Simulation summary

## interstitial H near the interface of GeO2 on Ge(111), 2.2 Å into the amorphous GeO2 from interface 1, bonded to 1 O at charge +1, bonded to 1 O at charge -1
TASK results
remark: one site in one model; a metastable level in HSE06; the H stays a proton, with its electrons on the stack's own atoms; the same calculation in HSE06 missed its lab check
ε(+1/0) − E_VBM, Ge: 0.68 eV
ε(0/-1) − E_VBM, Ge: 0.43 eV

## interstitial H near the interface of SiO2 on Ge(001), 0.4 Å into the amorphous SiO2 from interface 2, bonded to 1 O at charge +1, bonded to 1 O at charge -1
HSE06 results
remark: one site in one model; one charge is only metastable; the H stays a proton, with its electrons on the stack's own atoms; this method missed its lab check
ε(+1/0) − E_VBM, Ge: 0.96 eV
CTL (+1/0) depth below the Ge CBM: -0.29 eV
E(+1/0) − E_V, with E_V of amorphous SiO2: 4.71 eV
trap level (+1/0) below E_C of a-SiO2: 2.76 eV